Computed values

Formula; System; Functional; Shortest bond length O-La [Å]; Longest bond length O-La [Å]
bare hexagonal La2O3(0001) surface; "surface O atom (bonded to 4 La; 0.6 Å below the adsorbate-free surface's top heavy atom) beside intact adsorbed pyridine, coverage 0.83 per nm²"; r²SCAN+rVV10; 2.34; 2.93